We ran DFT-PBEsol on a (11-20)-oriented HgZnSeTe surface in #156 (6.4 Å film) and found that its surface formation energy is 0.14 J/m^2. When a (10-10)-oriented LiBaBi surface in #189 (7.3 Å film) is calculated with DFT-PBEsol (remark: doubtful: it includes the strain energy of another functional's geometry), the surface formation energy is 0.61 J/m^2. We ran MACE-MPA-0 (machine-learned potential) on the (100) surface of TiNbO4 in Imm2 (3.9 Å film) and found that its surface formation energy is 0.36 J/m^2. We ran PW91 on a (11-20)-oriented Li₄Ag₂InBi surface in #160 (11.6 Å film) (remark: doubtful: it includes the strain energy of another functional's geometry) and found that its surface formation energy is 0.57 J/m^2. When a (0 1 0)-oriented ZrMoIr₂Si₂ surface in #26 (14.5 Å film) is calculated with DFT (LDA) (remark: doubtful: it includes the strain energy of another functional's geometry), the surface formation energy is 2.98 J/m^2. We ran r²SCAN+rVV10 on a (1 0 0)-oriented GeSiN₂O surface in #4 (14.4 Å film) (remark: doubtful: it includes the strain energy of another functional's geometry) and found that its surface formation energy is 1.94 J/m^2. We ran SevenNet-l3i5 (machine-learned potential) on a (1 0 0)-oriented In₂AlAs₃ surface in #119 (8.4 Å film) and found that its surface formation energy is 0.49 J/m^2. We ran PET-OMat-S (machine-learned potential) on the (101) surface of Hf2Ga in I4/mcm (6.2 Å film) and found that its surface formation energy is 1.78 J/m^2. When a (0 0 1)-oriented β-SnF₂ surface (16.5 Å film) is calculated with DFT-PBE (remark: doubtful: it includes the strain energy of another functional's geometry), the surface formation energy is 0.32 J/m^2. When the (11-20) surface of CuInO2 in P3m1 (5.1 Å film) is calculated with PET-OMat-S (machine-learned potential), the surface formation energy is 0.61 J/m^2. We ran MACE-MPA-0 (machine-learned potential) on a (0 0 1)-oriented anatase HfO₂ surface in #141 (10.5 Å film) and found that its surface formation energy is 1.24 J/m^2. We ran LDA+U on a (11-20)-oriented CuCrS₂ surface in #160 (7.0 Å film) (remark: doubtful: it includes the strain energy of another functional's geometry) and found that its surface formation energy is 0.92 J/m^2. When a (0 0 1)-oriented ordered Ge₀.₅Sn₀.₅O₂ surface in #14 (7.7 Å film) is calculated with DFT-PBE, the surface formation energy is 1.23 J/m^2. When the (10-10) surface of ZrTiN2 in R-3m (5.4 Å film) is calculated with DFT-PBEsol (remark: doubtful: it includes the strain energy of another functional's geometry), the surface formation energy is 2.83 J/m^2. We ran MACE-MPA-0 (machine-learned potential) on the (110) surface of NbNiSi in F-43m (5.9 Å film) and found that its surface formation energy is 2.04 J/m^2. When the (001) surface of α-cristobalite SiO2 in P41212 (21.1 Å film) is calculated with MACE-MPA-0+D3(BJ) (machine-learned potential), the surface formation energy is 2.08 J/m^2. In experiments on SiO2 (phase not stated), the mean surface energy is 0.3 J/m². When the (10-10) surface of RhCo2 in P-3m1 (6.8 Å film) is calculated with SevenNet-0 (machine-learned potential), the surface formation energy is 2.27 J/m^2. When a (10-10)-oriented ordered HgS₀.₅Se₀.₅ surface in #186 (11.3 Å film) is calculated with PET-MAD-S 1.6 (machine-learned potential), the surface formation energy is 0.23 J/m^2. When a (1 1 0)-oriented chalcopyrite CuGaSe₂ surface in #122 (7.9 Å film) is calculated with PBE+D3(BJ) (remark: doubtful: it includes the strain energy of another functional's geometry), the surface formation energy is 0.59 J/m^2. We ran DFT-PBE on the (100) surface of alpha-ZrSi in Pnma (7.0 Å film) and found that its surface formation energy is 2.30 J/m^2. When a (1 1 0)-oriented TiVN₂ surface in #123 (10.3 Å film) is calculated with DFT (LDA) (remark: doubtful: it includes the strain energy of another functional's geometry), the surface formation energy is 1.52 J/m^2. When a (0 0 1)-oriented monoclinic Cr₃Se₄ surface (5.7 Å film) is calculated with MACE-MPA-0 (machine-learned potential), the surface formation energy is 0.64 J/m^2. When a (1 1 0)-oriented Ni surface (9.9 Å film) is calculated with PET-OMat-S (machine-learned potential), the surface formation energy is 2.45 J/m^2. In experiments on Ni (Fm-3m), the mean surface energy is 2.28 J/m² (crystal-vapor). When a (1 0 0)-oriented Fe₅Ni surface in #65 (4.0 Å film) is calculated with MACE-MPA-0 (machine-learned potential), the surface formation energy is 2.10 J/m^2. When the (010) surface of HfTiSi2 in P21/m (5.5 Å film) is calculated with DFT-PBE (remark: doubtful: it includes the strain energy of another functional's geometry), the surface formation energy is 1.85 J/m^2. When a (0 1 0)-oriented TiIrSi₂ surface in #11 (6.0 Å film) is calculated with DFT-PBE (remark: doubtful: it includes the strain energy of another functional's geometry), the surface formation energy is 1.34 J/m^2. We ran PBEsol+D3 on a (1 1 0)-oriented InP surface (4.2 Å film) (remark: doubtful: it includes the strain energy of another functional's geometry) and found that its surface formation energy is 0.69 J/m^2. Experiment gives it a surface energy of 0.86 J/m² (single crystal, (110) face, indentation bend fracture). We ran DFT-PBE on a (0 1 0)-oriented HfZrNbN₃ surface in #44 (6.8 Å film) and found that its surface formation energy is 1.39 J/m^2. When a (11-20)-oriented Ti₂CN surface in #166 (6.0 Å film) is calculated with DFT-PBEsol, the surface formation energy is 3.46 J/m^2. When a (11-20)-oriented ordered Cd₀.₅Zn₀.₅S surface in #156 (5.9 Å film) is calculated with PET-OMat-S (machine-learned potential), the surface formation energy is 0.32 J/m^2. We ran CHGNet 0.3.0 (machine-learned potential) on a (1 1 0)-oriented anatase-type SnO₂ surface (7.1 Å film) and found that its surface formation energy is 1.03 J/m^2. We ran DFT (LDA) on a (0 0 1)-oriented GaAlS₃ surface in #12 (20.6 Å film) (remark: doubtful: it includes the strain energy of another functional's geometry) and found that its surface formation energy is 0.81 J/m^2.